Relaxed structures from a DFT study of Ti at the coincidence interface of Mo(110) with Ti(0001)

They can include metastable forms and reference structures, such as a clean host or a free molecule. Learned potentials proposed many of the starting structures, and made any amorphous part.

A periodic cell (Mo89Ti57), relaxed in r2SCAN with the first 29 atoms held:
146
Lattice="0 7.7175 0 -13.6428 0 0 -0.4604 0.2847 22.5876" pbc="T T T"
Ti -8.291 3.054 19.287
Ti -9.329 5.986 19.28
Ti -10.351 1.197 19.369
Ti -13.25 1.734 19.386
Ti -2.464 1.994 19.376
Ti -5.329 2.305 19.384
Ti -11.328 4.028 19.397
Ti -0.557 4.403 19.378
Ti -3.414 4.654 19.372
Ti -6.286 5.035 19.383
Ti -12.299 6.763 19.404
Ti -1.513 7.059 19.379
Ti -4.371 7.33 19.373
Ti -7.268 7.846 19.357
Mo -0.627 0.633 21.62
Mo -8.83 0.688 21.631
Mo -3.367 0.73 21.611
Mo -9.736 3.237 21.642
Mo -1.538 3.235 21.611
Mo -4.283 3.332 21.618
Mo -13.357 5.752 21.632
Mo -2.453 5.841 21.608
Mo -7.922 5.859 21.638
Mo -5.194 5.923 21.632
Mo -11.559 0.61 21.684
Mo -6.092 0.772 21.662
Mo -12.452 3.169 21.651
Mo -7.003 3.317 21.664
Mo -10.648 5.784 21.671
Mo -1.996 1.692 1.233
Mo -0.178 4.249 1.239
Mo -2.907 4.272 1.232
Mo -3.815 6.849 1.24
Mo -1.088 6.829 1.233
Mo -12.912 1.674 1.251
Mo -10.168 1.664 1.284
Mo -7.457 1.707 1.296
Mo -4.726 1.708 1.251
Mo -11.082 4.235 1.268
Mo -8.361 4.265 1.304
Mo -5.638 4.287 1.257
Mo -12 6.814 1.263
Mo -9.262 6.82 1.299
Mo -6.55 6.86 1.276
Mo -11.097 0.4 3.488
Mo -8.356 0.403 3.492
Mo -5.619 0.404 3.485
Mo -2.902 0.407 3.476
Mo -0.182 0.397 3.478
Mo -12.006 2.968 3.481
Mo -9.273 2.978 3.494
Mo -6.53 2.975 3.492
Mo -3.808 2.984 3.479
Mo -1.093 2.974 3.474
Mo -12.917 5.539 3.475
Mo -10.187 5.549 3.495
Mo -7.439 5.547 3.489
Mo -1.996 5.549 3.474
Mo -4.714 5.553 3.481
Mo -12.922 1.691 5.709
Mo -10.183 1.688 5.706
Mo -7.441 1.688 5.711
Mo -4.714 1.694 5.721
Mo -1.995 1.685 5.72
Mo -11.102 4.265 5.707
Mo -8.355 4.256 5.712
Mo -5.624 4.268 5.723
Mo -2.902 4.262 5.721
Mo -0.181 4.258 5.716
Mo -12.009 6.838 5.713
Mo -9.265 6.827 5.706
Mo -6.535 6.839 5.721
Mo -3.805 6.835 5.721
Mo -1.089 6.829 5.719
Mo -11.088 0.379 7.899
Mo -8.378 0.431 7.923
Mo -5.625 0.413 7.942
Mo -0.173 0.38 7.944
Mo -11.985 2.943 7.931
Mo -9.274 2.993 7.896
Mo -6.539 2.998 7.935
Mo -1.085 2.965 7.95
Mo -12.905 5.521 7.937
Mo -10.18 5.542 7.893
Mo -7.454 5.574 7.929
Mo -2.901 0.402 7.964
Mo -3.808 2.979 7.963
Mo -1.99 5.537 7.964
Mo -4.718 5.562 7.959
Mo -12.933 1.613 10.119
Mo -7.421 1.763 10.102
Mo -8.359 4.305 10.119
Mo -11.994 6.775 10.121
Mo -9.248 6.828 10.146
Mo -6.547 6.922 10.141
Mo -1.985 1.649 10.172
Ti -10.182 1.68 10.159
Mo -4.731 1.744 10.163
Mo -13.808 4.177 10.158
Mo -11.098 4.253 10.153
Mo -5.636 4.346 10.154
Mo -2.904 4.253 10.178
Mo -1.08 6.76 10.169
Mo -3.815 6.862 10.173
Ti -2.888 0.386 12.414
Ti -5.745 0.64 12.414
Ti -8.576 1.139 12.403
Ti -11.784 2.301 12.423
Ti -0.997 2.766 12.425
Ti -3.847 3.034 12.412
Ti -6.703 3.342 12.393
Ti -12.718 5.068 12.428
Ti -1.946 5.444 12.422
Ti -4.797 5.689 12.415
Ti -7.664 6.073 12.409
Ti -13.664 7.792 12.408
Ti -9.669 4.08 12.502
Ti -10.732 7.063 12.478
Ti -7.33 0.255 14.714
Ti -10.339 1.102 14.691
Ti -2.481 2.013 14.742
Ti -5.374 2.45 14.713
Ti -8.285 3.073 14.726
Ti -11.366 3.859 14.743
Ti -0.554 4.321 14.741
Ti -3.444 4.71 14.741
Ti -6.361 5.195 14.705
Ti -9.317 5.962 14.729
Ti -1.509 7.036 14.732
Ti -4.401 7.43 14.73
Ti -13.246 1.593 14.751
Ti -12.316 6.595 14.754
Ti -5.751 0.783 17.046
Ti -6.68 3.504 17.047
Ti -9.688 4.141 17.048
Ti -2.881 0.363 17.056
Ti -8.664 1.288 17.058
Ti -11.665 2.114 17.079
Ti -0.948 2.664 17.06
Ti -3.846 3.063 17.059
Ti -12.637 4.899 17.095
Ti -1.914 5.382 17.053
Ti -4.802 5.777 17.053
Ti -7.642 6.237 17.056
Ti -10.705 7.023 17.06
Ti -13.629 7.645 17.083

A periodic cell (Mo90Ti57), relaxed in r2SCAN with the first 29 atoms held:
147
Lattice="0 7.7175 0 -13.6428 0 0 -0.4604 0.2847 22.5876" pbc="T T T"
Ti -8.291 3.054 19.287
Ti -9.329 5.986 19.28
Ti -10.351 1.197 19.369
Ti -13.25 1.734 19.386
Ti -2.464 1.994 19.376
Ti -5.329 2.305 19.384
Ti -11.328 4.028 19.397
Ti -0.557 4.403 19.378
Ti -3.414 4.654 19.372
Ti -6.286 5.035 19.383
Ti -12.299 6.763 19.404
Ti -1.513 7.059 19.379
Ti -4.371 7.33 19.373
Ti -7.268 7.846 19.357
Mo -0.627 0.633 21.62
Mo -8.83 0.688 21.631
Mo -3.367 0.73 21.611
Mo -9.736 3.237 21.642
Mo -1.538 3.235 21.611
Mo -4.283 3.332 21.618
Mo -13.357 5.752 21.632
Mo -2.453 5.841 21.608
Mo -7.922 5.859 21.638
Mo -5.194 5.923 21.632
Mo -11.559 0.61 21.684
Mo -6.092 0.772 21.662
Mo -12.452 3.169 21.651
Mo -7.003 3.317 21.664
Mo -10.648 5.784 21.671
Mo -12.926 1.685 1.248
Mo -4.746 1.72 1.246
Mo -2.014 1.702 1.228
Mo -2.925 4.283 1.226
Mo -0.194 4.259 1.237
Mo -1.104 6.839 1.228
Mo -3.835 6.86 1.236
Mo -10.186 1.674 1.286
Mo -7.477 1.717 1.296
Mo -11.098 4.246 1.267
Mo -8.381 4.275 1.303
Mo -5.658 4.298 1.257
Mo -12.016 6.823 1.262
Mo -9.279 6.829 1.3
Mo -6.572 6.871 1.272
Mo -11.126 0.421 3.483
Mo -8.392 0.423 3.493
Mo -5.66 0.426 3.485
Mo -2.94 0.428 3.464
Mo -0.214 0.416 3.469
Mo -12.038 2.989 3.479
Mo -9.304 2.999 3.492
Mo -6.57 2.996 3.486
Mo -3.848 3.004 3.468
Mo -1.124 2.993 3.465
Mo -12.945 5.559 3.468
Mo -10.22 5.569 3.491
Mo -7.478 5.566 3.492
Mo -4.757 5.576 3.47
Mo -2.032 5.569 3.466
Mo -12.959 1.713 5.697
Mo -10.232 1.716 5.716
Mo -7.501 1.72 5.72
Mo -4.779 1.724 5.703
Mo -2.05 1.719 5.693
Mo -11.141 4.287 5.711
Mo -8.413 4.292 5.717
Mo -5.683 4.293 5.717
Mo -2.963 4.297 5.694
Mo -0.234 4.286 5.699
Mo -12.056 6.858 5.712
Mo -9.319 6.862 5.716
Mo -6.596 6.867 5.718
Mo -3.865 6.87 5.71
Mo -1.139 6.86 5.688
Mo -11.148 0.44 7.922
Mo -8.429 0.446 7.941
Mo -5.702 0.441 7.94
Mo -2.982 0.428 7.897
Mo -0.257 0.448 7.923
Mo -12.069 3.021 7.916
Mo -9.335 3.016 7.935
Mo -6.614 3.019 7.937
Mo -3.876 3.004 7.939
Mo -1.148 3.023 7.891
Mo -12.969 5.594 7.903
Mo -10.244 5.588 7.933
Mo -7.521 5.588 7.944
Mo -4.805 5.585 7.928
Mo -2.061 5.582 7.912
Mo -12.968 1.721 10.087
Mo -10.28 1.728 10.137
Mo -4.827 1.74 10.136
Ti -2.082 1.744 10.146
Mo -11.177 4.305 10.13
Mo -3.02 4.325 10.093
Mo -0.282 4.282 10.126
Mo -12.09 6.869 10.121
Mo -3.885 6.889 10.137
Mo -1.171 6.859 10.106
Mo -7.534 1.761 10.155
Mo -8.449 4.317 10.159
Mo -5.72 4.326 10.152
Mo -9.353 6.885 10.152
Mo -6.633 6.894 10.155
Ti -0.359 0.548 12.264
Ti -12.235 3.004 12.344
Ti -3.83 3.005 12.338
Ti -2.03 5.451 12.349
Ti -12.989 5.677 12.302
Ti -11.302 0.399 12.392
Ti -5.732 0.512 12.384
Ti -8.504 0.556 12.363
Ti -9.46 3.035 12.362
Mo -1.185 3.029 12.366
Ti -6.645 3.138 12.411
Ti -10.324 5.586 12.381
Ti -4.787 5.626 12.395
Ti -7.558 5.738 12.416
Ti -3.018 0.281 12.455
Ti -13.095 1.542 14.734
Ti -2.333 1.944 14.672
Ti -5.242 2.332 14.72
Ti -0.398 4.249 14.658
Ti -3.33 4.635 14.706
Ti -1.406 6.948 14.706
Ti -10.223 1.041 14.847
Ti -8.217 3.059 14.846
Ti -11.177 3.804 14.784
Ti -6.205 5.072 14.756
Ti -12.159 6.545 14.768
Ti -4.351 7.33 14.771
Ti -7.2 7.898 14.774
Ti -9.248 5.944 14.909
Ti -2.836 0.327 17.037
Ti -0.916 2.617 17.022
Ti -3.791 3.013 17.028
Ti -1.866 5.331 17.028
Ti -7.552 6.176 17.05
Ti -13.599 7.599 17.039
Ti -5.699 0.74 17.06
Ti -8.603 1.209 17.064
Ti -11.672 2.083 17.08
Ti -6.607 3.445 17.055
Ti -9.668 4.067 17.076
Ti -12.617 4.853 17.063
Ti -4.73 5.722 17.055
Ti -10.726 6.974 17.09

A periodic cell (Mo89Ti57), relaxed in r2SCAN with the first 29 atoms held:
146
Lattice="0 7.7175 0 -13.6428 0 0 -0.4604 0.2847 22.5876" pbc="T T T"
Ti -8.291 3.054 19.287
Ti -9.329 5.986 19.28
Ti -10.351 1.197 19.369
Ti -13.25 1.734 19.386
Ti -2.464 1.994 19.376
Ti -5.329 2.305 19.384
Ti -11.328 4.028 19.397
Ti -0.557 4.403 19.378
Ti -3.414 4.654 19.372
Ti -6.286 5.035 19.383
Ti -12.299 6.763 19.404
Ti -1.513 7.059 19.379
Ti -4.371 7.33 19.373
Ti -7.268 7.846 19.357
Mo -0.627 0.633 21.62
Mo -8.83 0.688 21.631
Mo -3.367 0.73 21.611
Mo -9.736 3.237 21.642
Mo -1.538 3.235 21.611
Mo -4.283 3.332 21.618
Mo -13.357 5.752 21.632
Mo -2.453 5.841 21.608
Mo -7.922 5.859 21.638
Mo -5.194 5.923 21.632
Mo -11.559 0.61 21.684
Mo -6.092 0.772 21.662
Mo -12.452 3.169 21.651
Mo -7.003 3.317 21.664
Mo -10.648 5.784 21.671
Mo -4.726 1.712 1.25
Mo -1.999 1.696 1.231
Mo -2.906 4.276 1.234
Mo -0.178 4.253 1.24
Mo -1.089 6.832 1.234
Mo -3.817 6.852 1.24
Mo -12.912 1.678 1.254
Mo -10.166 1.669 1.282
Mo -7.457 1.711 1.296
Mo -11.081 4.238 1.268
Mo -8.359 4.269 1.303
Mo -5.64 4.29 1.258
Mo -12 6.818 1.263
Mo -9.263 6.823 1.302
Mo -6.55 6.863 1.276
Mo -11.1 0.404 3.492
Mo -8.356 0.409 3.492
Mo -5.622 0.412 3.488
Mo -2.902 0.417 3.477
Mo -0.186 0.405 3.474
Mo -12.004 2.973 3.479
Mo -9.274 2.983 3.493
Mo -6.527 2.981 3.49
Mo -3.809 2.991 3.481
Mo -1.09 2.984 3.479
Mo -12.916 5.545 3.474
Mo -10.186 5.554 3.491
Mo -7.441 5.553 3.492
Mo -4.714 5.561 3.483
Mo -1.999 5.559 3.473
Mo -12.921 1.699 5.706
Mo -10.178 1.697 5.704
Mo -7.444 1.704 5.716
Mo -4.714 1.702 5.724
Mo -1.998 1.693 5.717
Mo -11.103 4.275 5.713
Mo -8.351 4.266 5.704
Mo -5.625 4.283 5.726
Mo -2.901 4.266 5.721
Mo -0.188 4.261 5.701
Mo -12.008 6.85 5.696
Mo -9.268 6.844 5.706
Mo -6.534 6.849 5.724
Mo -3.808 6.848 5.718
Mo -1.085 6.834 5.723
Mo -11.094 0.402 7.899
Mo -8.373 0.449 7.921
Mo -5.629 0.425 7.95
Mo -0.174 0.403 7.945
Mo -11.981 2.95 7.91
Mo -9.283 3.007 7.905
Mo -6.538 3.01 7.939
Ti -12.898 5.531 7.931
Mo -10.17 5.565 7.896
Mo -7.467 5.586 7.932
Mo -2.899 0.412 7.967
Mo -3.811 2.985 7.962
Mo -1.073 2.974 7.954
Mo -2.007 5.549 7.958
Mo -4.709 5.572 7.96
Mo -12.919 1.633 10.119
Mo -7.444 1.788 10.107
Mo -13.814 4.183 10.149
Mo -11.103 4.278 10.146
Mo -8.349 4.334 10.114
Mo -11.997 6.823 10.147
Mo -9.265 6.88 10.138
Mo -6.55 6.937 10.136
Mo -10.171 1.72 10.158
Mo -4.73 1.748 10.167
Mo -1.996 1.652 10.173
Mo -2.903 4.257 10.177
Mo -5.642 4.352 10.153
Mo -1.068 6.764 10.158
Mo -3.819 6.864 10.18
Ti -2.889 0.376 12.414
Ti -5.75 0.643 12.409
Ti -8.646 1.142 12.411
Ti -11.703 2.165 12.443
Ti -0.979 2.744 12.411
Ti -3.839 3.033 12.413
Ti -6.699 3.329 12.392
Ti -12.7 5.005 12.42
Ti -1.938 5.427 12.424
Ti -4.798 5.69 12.415
Ti -7.668 6.052 12.392
Ti -13.662 7.753 12.413
Ti -9.65 4.043 12.483
Ti -10.685 6.96 12.514
Ti -7.331 0.234 14.702
Ti -10.328 1.05 14.729
Ti -13.247 1.581 14.743
Ti -2.472 2.005 14.734
Ti -5.369 2.438 14.714
Ti -8.286 3.042 14.714
Ti -11.347 3.825 14.728
Ti -0.557 4.304 14.738
Ti -3.443 4.705 14.74
Ti -6.359 5.182 14.701
Ti -9.296 5.91 14.737
Ti -12.32 6.568 14.746
Ti -1.513 7.022 14.735
Ti -4.404 7.422 14.731
Ti -5.754 0.775 17.046
Ti -6.682 3.5 17.043
Ti -2.88 0.358 17.053
Ti -8.651 1.277 17.066
Ti -11.67 2.106 17.085
Ti -0.949 2.652 17.06
Ti -3.842 3.056 17.057
Ti -9.684 4.119 17.053
Ti -12.633 4.886 17.089
Ti -1.912 5.373 17.052
Ti -4.8 5.769 17.053
Ti -7.637 6.235 17.056
Ti -10.706 7.002 17.068
Ti -13.622 7.635 17.079

A periodic cell (Mo89Ti57), relaxed in r2SCAN with the first 29 atoms held:
146
Lattice="0 7.7175 0 -13.6428 0 0 -0.4604 0.2847 22.5876" pbc="T T T"
Ti -8.291 3.054 19.287
Ti -9.329 5.986 19.28
Ti -10.351 1.197 19.369
Ti -13.25 1.734 19.386
Ti -2.464 1.994 19.376
Ti -5.329 2.305 19.384
Ti -11.328 4.028 19.397
Ti -0.557 4.403 19.378
Ti -3.414 4.654 19.372
Ti -6.286 5.035 19.383
Ti -12.299 6.763 19.404
Ti -1.513 7.059 19.379
Ti -4.371 7.33 19.373
Ti -7.268 7.846 19.357
Mo -0.627 0.633 21.62
Mo -8.83 0.688 21.631
Mo -3.367 0.73 21.611
Mo -9.736 3.237 21.642
Mo -1.538 3.235 21.611
Mo -4.283 3.332 21.618
Mo -13.357 5.752 21.632
Mo -2.453 5.841 21.608
Mo -7.922 5.859 21.638
Mo -5.194 5.923 21.632
Mo -11.559 0.61 21.684
Mo -6.092 0.772 21.662
Mo -12.452 3.169 21.651
Mo -7.003 3.317 21.664
Mo -10.648 5.784 21.671
Mo -4.726 1.71 1.25
Mo -1.995 1.695 1.234
Mo -2.908 4.274 1.232
Mo -0.178 4.252 1.239
Mo -1.089 6.83 1.233
Mo -3.815 6.852 1.24
Mo -12.912 1.677 1.252
Mo -10.167 1.667 1.283
Mo -7.455 1.71 1.295
Mo -11.082 4.238 1.27
Mo -8.361 4.267 1.305
Mo -5.638 4.289 1.258
Mo -12 6.817 1.266
Mo -9.26 6.823 1.299
Mo -6.55 6.862 1.276
Mo -11.095 0.403 3.486
Mo -8.357 0.406 3.491
Mo -5.618 0.408 3.486
Mo -2.902 0.413 3.478
Mo -0.181 0.405 3.481
Mo -12.006 2.972 3.478
Mo -9.271 2.981 3.491
Mo -6.528 2.979 3.491
Mo -3.807 2.988 3.48
Mo -1.093 2.981 3.472
Mo -12.918 5.545 3.475
Mo -7.439 5.55 3.492
Mo -10.189 5.55 3.497
Mo -4.715 5.558 3.482
Mo -1.995 5.556 3.475
Mo -12.924 1.686 5.696
Mo -10.187 1.697 5.714
Mo -7.441 1.694 5.708
Mo -4.714 1.704 5.725
Mo -1.994 1.687 5.719
Mo -11.094 4.274 5.696
Mo -8.354 4.27 5.707
Mo -5.623 4.275 5.725
Mo -2.902 4.27 5.717
Mo -0.178 4.26 5.721
Mo -12.011 6.841 5.704
Mo -9.262 6.837 5.702
Mo -3.805 6.84 5.724
Mo -1.092 6.831 5.715
Mo -6.534 6.85 5.721
Mo -13.803 0.391 7.946
Mo -11.074 0.382 7.895
Mo -8.374 0.437 7.92
Mo -5.625 0.429 7.948
Ti -11.988 2.955 7.913
Mo -9.264 3.003 7.901
Mo -6.549 3.002 7.936
Mo -1.097 2.967 7.95
Mo -12.903 5.538 7.936
Mo -10.19 5.558 7.896
Mo -7.456 5.59 7.931
Mo -2.9 0.401 7.963
Mo -3.799 2.988 7.962
Mo -1.988 5.547 7.965
Mo -4.72 5.563 7.958
Mo -12.913 1.613 10.124
Mo -10.19 1.717 10.147
Mo -7.438 1.779 10.106
Mo -13.8 4.174 10.14
Mo -8.351 4.324 10.113
Mo -12.002 6.8 10.131
Mo -9.262 6.874 10.144
Mo -6.549 6.935 10.136
Mo -4.729 1.75 10.162
Mo -1.99 1.65 10.173
Mo -11.081 4.267 10.169
Mo -5.642 4.347 10.151
Mo -2.904 4.257 10.18
Mo -1.08 6.766 10.165
Mo -3.818 6.86 10.174
Ti -2.892 0.38 12.414
Ti -5.753 0.648 12.407
Ti -8.65 1.165 12.404
Ti -11.72 2.199 12.442
Ti -0.98 2.749 12.42
Ti -3.842 3.035 12.412
Ti -6.702 3.336 12.387
Ti -12.704 5.027 12.417
Ti -1.94 5.431 12.415
Ti -4.8 5.693 12.414
Ti -7.673 6.064 12.392
Ti -13.668 7.766 12.402
Ti -9.67 4.079 12.502
Ti -10.691 6.987 12.51
Ti -7.336 0.247 14.698
Ti -10.333 1.068 14.727
Ti -13.25 1.583 14.742
Ti -2.478 2.01 14.736
Ti -5.373 2.448 14.712
Ti -8.289 3.055 14.714
Ti -11.358 3.836 14.734
Ti -0.557 4.311 14.74
Ti -3.444 4.711 14.737
Ti -6.363 5.191 14.698
Ti -9.302 5.928 14.739
Ti -12.321 6.577 14.745
Ti -1.514 7.027 14.73
Ti -4.408 7.429 14.73
Ti -5.755 0.779 17.044
Ti -6.683 3.505 17.042
Ti -2.88 0.36 17.052
Ti -8.653 1.283 17.065
Ti -11.671 2.111 17.085
Ti -0.951 2.655 17.06
Ti -3.844 3.059 17.057
Ti -9.686 4.124 17.053
Ti -12.634 4.892 17.091
Ti -1.914 5.376 17.051
Ti -4.801 5.771 17.052
Ti -7.637 6.241 17.055
Ti -10.71 7.009 17.068
Ti -13.625 7.637 17.078

A periodic cell (Mo89Ti57), relaxed in r2SCAN with the first 29 atoms held:
146
Lattice="0 7.7175 0 -13.6428 0 0 -0.4604 0.2847 22.5876" pbc="T T T"
Ti -8.291 3.054 19.287
Ti -9.329 5.986 19.28
Ti -10.351 1.197 19.369
Ti -13.25 1.734 19.386
Ti -2.464 1.994 19.376
Ti -5.329 2.305 19.384
Ti -11.328 4.028 19.397
Ti -0.557 4.403 19.378
Ti -3.414 4.654 19.372
Ti -6.286 5.035 19.383
Ti -12.299 6.763 19.404
Ti -1.513 7.059 19.379
Ti -4.371 7.33 19.373
Ti -7.268 7.846 19.357
Mo -0.627 0.633 21.62
Mo -8.83 0.688 21.631
Mo -3.367 0.73 21.611
Mo -9.736 3.237 21.642
Mo -1.538 3.235 21.611
Mo -4.283 3.332 21.618
Mo -13.357 5.752 21.632
Mo -2.453 5.841 21.608
Mo -7.922 5.859 21.638
Mo -5.194 5.923 21.632
Mo -11.559 0.61 21.684
Mo -6.092 0.772 21.662
Mo -12.452 3.169 21.651
Mo -7.003 3.317 21.664
Mo -10.648 5.784 21.671
Mo -1.997 1.695 1.232
Mo -2.908 4.274 1.232
Mo -0.178 4.251 1.238
Mo -1.089 6.83 1.234
Mo -3.814 6.852 1.239
Mo -12.914 1.676 1.25
Mo -10.168 1.667 1.283
Mo -7.457 1.709 1.297
Mo -4.727 1.71 1.252
Mo -11.083 4.236 1.267
Mo -8.361 4.266 1.307
Mo -5.638 4.29 1.257
Mo -11.999 6.816 1.264
Mo -9.261 6.821 1.301
Mo -6.55 6.861 1.276
Mo -11.099 0.406 3.486
Mo -8.356 0.407 3.49
Mo -5.619 0.405 3.486
Mo -2.904 0.41 3.477
Mo -0.183 0.401 3.475
Mo -12.005 2.974 3.479
Mo -9.275 2.984 3.492
Mo -6.531 2.975 3.496
Mo -3.809 2.985 3.481
Mo -1.094 2.978 3.474
Mo -12.917 5.544 3.477
Mo -7.438 5.549 3.491
Mo -10.185 5.557 3.497
Mo -4.716 5.554 3.482
Mo -1.996 5.552 3.475
Mo -12.922 1.698 5.705
Mo -10.179 1.69 5.714
Mo -7.439 1.706 5.7
Mo -4.715 1.704 5.723
Mo -1.995 1.688 5.722
Mo -11.104 4.267 5.703
Mo -8.354 4.265 5.706
Mo -5.622 4.278 5.72
Mo -2.902 4.268 5.723
Mo -0.184 4.261 5.715
Mo -12.011 6.837 5.707
Mo -9.271 6.831 5.696
Mo -3.805 6.839 5.718
Mo -1.091 6.835 5.72
Mo -6.54 6.85 5.726
Mo -11.099 0.391 7.901
Ti -8.375 0.439 7.912
Mo -5.613 0.427 7.944
Mo -0.161 0.391 7.944
Mo -11.989 2.957 7.92
Mo -9.289 3.012 7.895
Mo -6.55 3.002 7.938
Mo -12.901 5.523 7.937
Mo -10.174 5.553 7.896
Mo -7.455 5.573 7.931
Mo -2.91 0.407 7.965
Mo -3.808 2.995 7.962
Mo -1.084 2.965 7.954
Mo -1.99 5.549 7.962
Mo -4.721 5.566 7.961
Mo -12.916 1.621 10.121
Mo -10.157 1.689 10.146
Mo -7.441 1.787 10.111
Mo -13.809 4.182 10.146
Mo -8.347 4.319 10.117
Mo -11.998 6.796 10.127
Mo -6.56 6.944 10.132
Mo -1.99 1.654 10.169
Mo -4.729 1.754 10.166
Mo -11.086 4.248 10.152
Mo -2.903 4.264 10.176
Mo -5.636 4.354 10.156
Mo -1.074 6.772 10.161
Mo -9.267 6.852 10.161
Mo -3.817 6.867 10.178
Ti -2.888 0.386 12.414
Ti -5.748 0.651 12.408
Ti -8.643 1.162 12.411
Ti -11.713 2.202 12.431
Ti -0.977 2.755 12.416
Ti -3.838 3.04 12.412
Ti -6.693 3.34 12.385
Ti -12.703 5.033 12.41
Ti -1.937 5.439 12.417
Ti -4.798 5.701 12.41
Ti -7.67 6.064 12.398
Ti -13.662 7.773 12.403
Ti -9.659 4.078 12.498
Ti -10.681 6.99 12.515
Ti -7.331 0.247 14.702
Ti -10.335 1.074 14.724
Ti -13.243 1.587 14.742
Ti -2.474 2.012 14.735
Ti -5.369 2.449 14.713
Ti -8.283 3.06 14.714
Ti -11.355 3.837 14.729
Ti -0.554 4.314 14.737
Ti -3.441 4.713 14.737
Ti -6.357 5.193 14.7
Ti -9.3 5.932 14.745
Ti -12.318 6.577 14.744
Ti -1.511 7.03 14.731
Ti -4.404 7.431 14.73
Ti -5.753 0.78 17.045
Ti -6.681 3.506 17.042
Ti -2.878 0.362 17.052
Ti -8.652 1.283 17.064
Ti -11.67 2.114 17.085
Ti -0.949 2.656 17.059
Ti -3.842 3.061 17.057
Ti -9.686 4.124 17.052
Ti -12.631 4.892 17.089
Ti -1.911 5.378 17.051
Ti -4.798 5.773 17.052
Ti -7.635 6.241 17.056
Ti -10.71 7.013 17.07
Ti -13.623 7.639 17.078

A periodic cell (Mo89Ti57), relaxed in r2SCAN with the first 29 atoms held:
146
Lattice="0 7.7175 0 -13.6428 0 0 -0.4604 0.2847 22.5876" pbc="T T T"
Ti -8.291 3.054 19.287
Ti -9.329 5.986 19.28
Ti -10.351 1.197 19.369
Ti -13.25 1.734 19.386
Ti -2.464 1.994 19.376
Ti -5.329 2.305 19.384
Ti -11.328 4.028 19.397
Ti -0.557 4.403 19.378
Ti -3.414 4.654 19.372
Ti -6.286 5.035 19.383
Ti -12.299 6.763 19.404
Ti -1.513 7.059 19.379
Ti -4.371 7.33 19.373
Ti -7.268 7.846 19.357
Mo -0.627 0.633 21.62
Mo -8.83 0.688 21.631
Mo -3.367 0.73 21.611
Mo -9.736 3.237 21.642
Mo -1.538 3.235 21.611
Mo -4.283 3.332 21.618
Mo -13.357 5.752 21.632
Mo -2.453 5.841 21.608
Mo -7.922 5.859 21.638
Mo -5.194 5.923 21.632
Mo -11.559 0.61 21.684
Mo -6.092 0.772 21.662
Mo -12.452 3.169 21.651
Mo -7.003 3.317 21.664
Mo -10.648 5.784 21.671
Mo -12.914 1.676 1.249
Mo -4.726 1.71 1.25
Mo -1.996 1.695 1.232
Mo -2.907 4.274 1.233
Mo -0.176 4.252 1.242
Mo -1.089 6.83 1.234
Mo -3.814 6.852 1.24
Mo -10.167 1.668 1.288
Mo -7.456 1.711 1.294
Mo -11.081 4.238 1.27
Mo -8.359 4.267 1.304
Mo -5.637 4.291 1.258
Mo -12 6.817 1.263
Mo -9.261 6.822 1.302
Mo -6.552 6.862 1.279
Mo -11.1 0.407 3.486
Mo -8.358 0.404 3.498
Mo -5.619 0.408 3.489
Mo -2.904 0.413 3.477
Mo -0.181 0.405 3.476
Mo -12.002 2.977 3.486
Mo -9.269 2.981 3.492
Mo -6.529 2.977 3.491
Mo -3.806 2.987 3.479
Mo -1.092 2.98 3.477
Mo -12.917 5.546 3.474
Mo -7.438 5.55 3.489
Mo -10.187 5.554 3.49
Mo -4.715 5.557 3.484
Mo -1.995 5.555 3.476
Mo -12.923 1.693 5.707
Mo -10.182 1.694 5.706
Mo -7.439 1.701 5.711
Mo -4.714 1.704 5.724
Mo -1.994 1.69 5.722
Mo -11.102 4.261 5.693
Mo -8.358 4.272 5.716
Mo -5.622 4.274 5.718
Mo -2.901 4.27 5.725
Mo -0.181 4.261 5.715
Mo -12.005 6.837 5.715
Mo -9.261 6.847 5.692
Mo -3.805 6.84 5.725
Mo -1.09 6.837 5.713
Mo -6.535 6.853 5.721
Mo -11.09 0.406 7.897
Mo -8.382 0.439 7.921
Mo -5.627 0.433 7.949
Mo -0.168 0.393 7.948
Mo -11.978 2.959 7.92
Mo -9.272 2.992 7.897
Mo -6.541 3.003 7.94
Mo -12.914 5.529 7.934
Ti -10.18 5.559 7.892
Mo -7.44 5.585 7.927
Mo -2.9 0.404 7.965
Mo -3.807 2.993 7.963
Mo -1.081 2.963 7.954
Mo -1.98 5.547 7.963
Mo -4.727 5.568 7.959
Mo -12.915 1.62 10.121
Mo -7.438 1.784 10.109
Mo -13.808 4.183 10.147
Mo -8.363 4.333 10.105
Mo -11.986 6.791 10.119
Mo -6.548 6.937 10.137
Mo -10.172 1.704 10.165
Mo -1.989 1.653 10.173
Mo -4.729 1.754 10.167
Mo -11.08 4.246 10.164
Mo -2.902 4.261 10.173
Mo -5.64 4.351 10.158
Mo -1.075 6.771 10.169
Mo -9.265 6.876 10.153
Mo -3.817 6.865 10.171
Ti -2.889 0.383 12.416
Ti -5.749 0.65 12.407
Ti -8.649 1.162 12.418
Ti -11.713 2.197 12.445
Ti -0.979 2.751 12.415
Ti -3.839 3.039 12.414
Ti -6.701 3.339 12.386
Ti -12.697 5.029 12.411
Ti -1.937 5.436 12.416
Ti -4.797 5.697 12.414
Ti -7.671 6.064 12.391
Ti -13.661 7.77 12.402
Ti -9.655 4.067 12.5
Ti -10.692 6.987 12.516
Ti -7.328 0.244 14.703
Ti -10.333 1.071 14.732
Ti -13.245 1.585 14.743
Ti -2.474 2.01 14.735
Ti -5.37 2.447 14.713
Ti -8.281 3.054 14.717
Ti -11.354 3.838 14.735
Ti -0.553 4.312 14.737
Ti -3.439 4.712 14.737
Ti -6.36 5.191 14.699
Ti -9.294 5.929 14.742
Ti -12.321 6.576 14.747
Ti -1.511 7.028 14.73
Ti -4.403 7.43 14.73
Ti -5.752 0.779 17.045
Ti -6.681 3.504 17.043
Ti -2.879 0.361 17.053
Ti -8.65 1.28 17.066
Ti -11.671 2.113 17.087
Ti -0.949 2.657 17.06
Ti -3.842 3.059 17.058
Ti -9.684 4.123 17.051
Ti -12.634 4.891 17.091
Ti -1.911 5.378 17.051
Ti -4.799 5.772 17.052
Ti -7.634 6.239 17.056
Ti -10.709 7.009 17.068
Ti -13.624 7.639 17.079
